1. CH2-bridged OSG (SiCOH) with CH2 at 25% of the bridging sites (modeled as Si32C16O48H32), one He atom, bottleneck in one cell, ring of 8 Si + 2 C + 6 O, center 2.17 Å from the closest atom of the pristine glass, closest contact d(He–H) = 2.20 Å: r²SCAN+rVV10 (remark: the glass is a bond-switching model) distance covered in the barrier-crossing hop 5.9 Å, largest net host-atom displacement for the hop across the barrier 0.0 Å, ΔE‡ for that one hop from the shallower to the deeper site (coarser settings) 0.23 eV, ΔE‡ for that one hop from the deeper to the shallower site (coarser settings) 0.23 eV
2. Si4O5N2 in the amorphous state, one Ar atom, at the bottleneck of one simulation cell, within a ring of 6 Si, 1 N and 5 O, centered 1.97 Å from the nearest atom of the unperturbed glass, shortest contact Ar···O 2.54 Å: r²SCAN+rVV10 (remark: a learned potential made the glass) distance covered in the barrier-crossing hop 7.7 Å, largest net host-atom displacement for the hop across the barrier 0.2 Å, ΔE‡ for that one hop from the shallower to the deeper site (coarser settings) 2.03 eV, ΔE‡ for that one hop from the deeper to the shallower site (coarser settings) 2.42 eV
3. Ta2O5 in the amorphous state, one N2 molecule, in the ring of 5 Ta and 5 O forming one cell's limiting constriction, whose centre lies 1.86 Å from the nearest atom of the undistorted network, shortest contact 2.59 Å for N···O: r²SCAN+rVV10 (remark: a learned potential made the glass) distance covered in the barrier-crossing hop 5.7 Å, largest net host-atom displacement for the hop across the barrier 0.2 Å, ΔE‡ for that one hop from the shallower to the deeper site (coarser settings) 0.97 eV, ΔE‡ for that one hop from the deeper to the shallower site (coarser settings) 1.38 eV
4. porous OSG low-k dielectric (SiCOH) with Si:CH3 = 3:2 (represented by Si27C18O45H54), one Cl2 molecule, at one supercell's bottleneck, with a closest Cl–H contact of 2.64 Å and its centre 3.03 Å from the nearest atom of the empty host: r²SCAN+rVV10 (remark: the glass is a bond-switching model; for the intact gas, which may also react with the glass; a lower path may be missing) distance covered in the barrier-crossing hop 3.8 Å, largest net host-atom displacement for the hop across the barrier 0.3 Å, ΔE‡ for that one hop from the shallower to the deeper site (coarser settings) 0.06 eV, ΔE‡ for that one hop from the deeper to the shallower site (coarser settings) 0.07 eV
5. Si2N2O in the amorphous state, one Kr atom, passing through a ring of 6 Si, 2 N and 4 O at one cell's bottleneck, centered 1.98 Å from the nearest atom of the glass before gas insertion, closest approach Kr to N 2.44 Å: r²SCAN+rVV10 (remark: a learned potential made the glass) distance covered in the barrier-crossing hop 5.6 Å, largest net host-atom displacement for the hop across the barrier 0.3 Å, ΔE‡ for that one hop from the shallower to the deeper site (coarser settings) 2.22 eV, ΔE‡ for that one hop from the deeper to the shallower site (coarser settings) 5.37 eV
6. Si46N32C26H28 model of a-SiCN:H at 21 at% H, one Kr atom, bottleneck in one cell, ring of 11 Si + 5 C + 6 N, center 1.73 Å from the closest atom of the pristine glass, closest contact d(Kr–H) = 2.34 Å: r²SCAN+rVV10 (remark: the glass is a bond-switching model) distance covered in the barrier-crossing hop 4.8 Å, largest net host-atom displacement for the hop across the barrier 0.4 Å, ΔE‡ for that one hop from the shallower to the deeper site (coarser settings) 0.90 eV, ΔE‡ for that one hop from the deeper to the shallower site (coarser settings) 1.05 eV
7. SiO2 in the amorphous state, one CO molecule, in the ring of 9 Si and 9 O forming one cell's limiting constriction, whose centre lies 2.25 Å from the nearest atom of the undistorted network, shortest contact 2.56 Å for C···O: r²SCAN+rVV10 (remark: a learned potential made the glass) distance covered in the barrier-crossing hop 6.1 Å, largest net host-atom displacement for the hop across the barrier 0.3 Å, ΔE‡ for that one hop from the shallower to the deeper site (coarser settings) 0.82 eV, ΔE‡ for that one hop from the deeper to the shallower site (coarser settings) 1.09 eV
8. amorphous hydrogenated carbon (a-C:H) containing 36 at.% hydrogen (C96H54 model), one CH4 molecule, single-cell bottleneck, center-to-nearest-atom distance 1.8 Å in the pristine glass, closest gas–glass approach 1.66 Å between H and H: r²SCAN+rVV10 (remark: the glass is a bond-switching model; a lower path may be missing) distance covered in the barrier-crossing hop 4.5 Å, largest net host-atom displacement for the hop across the barrier 0.6 Å, ΔE‡ for that one hop from the shallower to the deeper site (coarser settings) 1.33 eV, ΔE‡ for that one hop from the deeper to the shallower site (coarser settings) 1.38 eV
9. hydrogenated amorphous silicon nitride (a-SiN:H, 20 at.% H, Si44N62H26 supercell), one Ar atom, bottleneck of one cell, ring atoms: 6 Si and 6 N, center to nearest atom of unperturbed glass: 1.03 Å, shortest contact: 2.16 Å for Ar–H: r²SCAN+rVV10 (remark: the glass is a bond-switching model) distance covered in the barrier-crossing hop 5.4 Å, largest net host-atom displacement for the hop across the barrier 1.1 Å, ΔE‡ for that one hop from the shallower to the deeper site (coarser settings) 1.93 eV, ΔE‡ for that one hop from the deeper to the shallower site (coarser settings) 3.56 eV
10. a-SiO2 with OH:Si = 1:6 (Si36O75H6 cell), one CO molecule, at the bottleneck of one simulation cell, in a ring of 7 Si and 7 O, centered 2.08 Å from the nearest atom of the unperturbed glass, shortest O–O contact 2.45 Å: r²SCAN+rVV10 (remark: the glass is a bond-switching model) distance covered in the barrier-crossing hop 4.9 Å, largest net host-atom displacement for the hop across the barrier 1.4 Å, ΔE‡ for that one hop from the shallower to the deeper site (coarser settings) 0.25 eV, ΔE‡ for that one hop from the deeper to the shallower site (coarser settings) 1.15 eV
11. amorphous SiOₓ with x = 1.75 (modelled as Si40O70), one H2 molecule, at one cell's bottleneck, in a ring of 10 Si and 9 O atoms, centred 2.15 Å from the nearest atom of the undisturbed glass, closest contact H to O 2.30 Å: r²SCAN+rVV10 (remark: the glass is a bond-switching model) distance covered in the barrier-crossing hop 6.1 Å, largest net host-atom displacement for the hop across the barrier 0.0 Å, ΔE‡ for that one hop from the shallower to the deeper site (coarser settings) 0.47 eV, ΔE‡ for that one hop from the deeper to the shallower site (coarser settings) 0.52 eV
12. organosilicate glass (SiCOH) with one methyl group to each Si (modelled as Si22C22O33H66), one Xe atom, at one cell's bottleneck, centred 1.77 Å from the nearest atom of the undisturbed glass, closest contact Xe to H 2.82 Å: r²SCAN+rVV10 (remark: the glass is a bond-switching model) distance covered in the barrier-crossing hop 5.3 Å, largest net host-atom displacement for the hop across the barrier 2.0 Å, ΔE‡ for that one hop from the shallower to the deeper site (coarser settings) 0.30 eV, ΔE‡ for that one hop from the deeper to the shallower site (coarser settings) 0.37 eV
13. silicon oxycarbide (amorphous, 9 at% C, 0 at% H, model formula Si42C10O64), one HF molecule, in the ring of 7 Si and 7 O forming one cell's limiting constriction, whose centre lies 2.3 Å from the nearest atom of the undistorted network, shortest contact 1.57 Å for H···O: r²SCAN+rVV10 (remark: the glass is a bond-switching model; for the intact gas, which may also react with the glass) distance covered in the barrier-crossing hop 3.9 Å, largest net host-atom displacement for the hop across the barrier 0.1 Å, ΔE‡ for that one hop from the shallower to the deeper site (coarser settings) 0.16 eV, ΔE‡ for that one hop from the deeper to the shallower site (coarser settings) 0.28 eV
14. phosphosilicate glass (PSG) with P:Si = 1:8 (Si32P4O74 model), one CO2 molecule, at the bottleneck of one simulation cell, within a ring of 7 Si, 1 P and 8 O, centered 2.04 Å from the nearest atom of the unperturbed glass, shortest contact C···O 2.48 Å: r²SCAN+rVV10 (remark: the glass is a bond-switching model) distance covered in the barrier-crossing hop 3.6 Å, largest net host-atom displacement for the hop across the barrier 0.6 Å, ΔE‡ for that one hop from the shallower to the deeper site (coarser settings) 0.19 eV, ΔE‡ for that one hop from the deeper to the shallower site (coarser settings) 1.41 eV
15. HfSiO4 in the amorphous state, one N2 molecule, bottleneck of one simulation cell, ring of 3 Hf + 4 Si + 7 O, centred 1.52 Å from the closest atom of the pristine glass, closest contact N···Hf 2.27 Å: r²SCAN+rVV10 (remark: a learned potential made the glass) distance covered in the barrier-crossing hop 4.9 Å, largest net host-atom displacement for the hop across the barrier 0.5 Å, ΔE‡ for that one hop from the shallower to the deeper site (coarser settings) 1.35 eV, ΔE‡ for that one hop from the deeper to the shallower site (coarser settings) 1.98 eV
16. amorphous sp² network of BN, one Kr atom, at the bottleneck found in one amorphous cell, encircled by 7 B and 7 N atoms, centered 1.55 Å from the closest unperturbed network atom, Kr and B making the closest contact at 2.43 Å: r²SCAN+rVV10 (remark: the glass is a bond-switching model; bonds of the glass change) distance covered in the barrier-crossing hop 5.0 Å, largest net host-atom displacement for the hop across the barrier 0.8 Å, ΔE‡ for that one hop from the shallower to the deeper site (coarser settings) 0.84 eV, ΔE‡ for that one hop from the deeper to the shallower site (coarser settings) 4.66 eV
17. a-Si:H supercell of composition H12Si108 (hydrogen atomic fraction 10%), one CH4 molecule, at the bottleneck of a single glass model, 11-ring of Si atoms, centered 0.84 Å from the nearest atom of the undeformed glass, closest gas–glass pair H–H at 1.86 Å: r²SCAN+rVV10 (remark: a learned potential made the glass) distance covered in the barrier-crossing hop 6.4 Å, largest net host-atom displacement for the hop across the barrier 2.0 Å, ΔE‡ for that one hop from the shallower to the deeper site (coarser settings) 1.32 eV, ΔE‡ for that one hop from the deeper to the shallower site (coarser settings) 2.71 eV
18. TiO2 in the amorphous state, one H2 molecule, in the ring of 5 Ti and 5 O forming one cell's limiting constriction, whose centre lies 1.67 Å from the nearest atom of the undistorted network, shortest contact 2.03 Å for H···O: r²SCAN+rVV10 (remark: a learned potential made the glass; for the intact gas, which may also react with the glass) distance covered in the barrier-crossing hop 5.3 Å, largest net host-atom displacement for the hop across the barrier 0.1 Å, ΔE‡ for that one hop from the shallower to the deeper site (coarser settings) 0.85 eV, ΔE‡ for that one hop from the deeper to the shallower site (coarser settings) 1.23 eV
19. borophosphosilicate glass (Si28B6P4O75, B:P:Si = 3:2:14), one HF molecule, at the bottleneck in one glass model, encircled by 9 Si, 2 B, 2 P and 13 O atoms, centred 2.33 Å from the closest atom of the undistorted host, tightest contact 1.65 Å from guest H to host O: r²SCAN+rVV10 (remark: the glass is a bond-switching model; for the intact gas, which may also react with the glass) distance covered in the barrier-crossing hop 5.1 Å, largest net host-atom displacement for the hop across the barrier 0.6 Å, ΔE‡ for that one hop from the shallower to the deeper site (coarser settings) 0.32 eV, ΔE‡ for that one hop from the deeper to the shallower site (coarser settings) 0.62 eV
20. hydrogenated a-SiC containing 42 atom % H (Si40C44H60 supercell), one HF molecule, single-cell bottleneck, center-to-nearest-atom distance 1.13 Å in the pristine glass, closest gas–glass approach 1.68 Å between H and H: r²SCAN+rVV10 (remark: the glass is a bond-switching model) distance covered in the barrier-crossing hop 0.8 Å, largest net host-atom displacement for the hop across the barrier 0.4 Å, ΔE‡ for that one hop from the shallower to the deeper site (coarser settings) 0.00 eV, ΔE‡ for that one hop from the deeper to the shallower site (coarser settings) 0.07 eV
21. amorphous SiOCN with 11% H (modelled as Si40O40N18C10H14), one He atom, at one cell's bottleneck, in a ring of 11 Si, 2 C, 2 N and 7 O atoms, centred 2.25 Å from the nearest atom of the undisturbed glass, closest contact He to H 2.28 Å: r²SCAN+rVV10 (remark: the glass is a bond-switching model) distance covered in the barrier-crossing hop 6.5 Å, largest net host-atom displacement for the hop across the barrier 0.0 Å, ΔE‡ for that one hop from the shallower to the deeper site (coarser settings) 0.05 eV, ΔE‡ for that one hop from the deeper to the shallower site (coarser settings) 0.06 eV
22. amorphous Al2O3, one He atom, at one cell's bottleneck, in a ring of 4 Al and 4 O atoms, centred 1.91 Å from the nearest atom of the undisturbed glass, closest contact He to O 2.05 Å: r²SCAN+rVV10 (remark: a learned potential made the glass) distance covered in the barrier-crossing hop 3.8 Å, largest net host-atom displacement for the hop across the barrier 0.1 Å, ΔE‡ for that one hop from the shallower to the deeper site (coarser settings) 0.95 eV, ΔE‡ for that one hop from the deeper to the shallower site (coarser settings) 1.02 eV
23. Si30B8O72 glass (a borosilicate with cation ratio B:Si = 4:15), one Ar atom, in the ring of 8 Si and 8 O forming one cell's limiting constriction, whose centre lies 2.04 Å from the nearest atom of the undistorted network, shortest contact 2.73 Å for Ar···O: r²SCAN+rVV10 (remark: the glass is a bond-switching model) distance covered in the barrier-crossing hop 6.2 Å, largest net host-atom displacement for the hop across the barrier 0.5 Å, ΔE‡ for that one hop from the shallower to the deeper site (coarser settings) 0.74 eV, ΔE‡ for that one hop from the deeper to the shallower site (coarser settings) 1.15 eV
24. amorphous Si44O66 cell representing SiOₓ at x = 1.5, one H2 molecule, in the ring of 8 Si and 7 O forming one cell's limiting constriction, whose centre lies 1.86 Å from the nearest atom of the undistorted network, shortest contact 2.23 Å for H···O: r²SCAN+rVV10 (remark: the glass is a bond-switching model) distance covered in the barrier-crossing hop 3.1 Å, largest net host-atom displacement for the hop across the barrier 0.3 Å, ΔE‡ for that one hop from the shallower to the deeper site (coarser settings) 0.41 eV, ΔE‡ for that one hop from the deeper to the shallower site (coarser settings) 0.41 eV